Computed values

Calculations on SiH3(NMe2) adsorbed on bare Ge(111), with adatoms and rest atoms (2×2) (coverage 0.60 per nm², intact) with r²SCAN+rVV10 yield a min. d(N–Ge), adsorbate N to surface Ge of 2.29 angstrom, a largest change in Si-N bond length on adsorption of 0.062 angstrom, a largest change in C-N bond length on adsorption of 0.024 angstrom and a largest change in Si-H bond length on adsorption of -0.010 angstrom.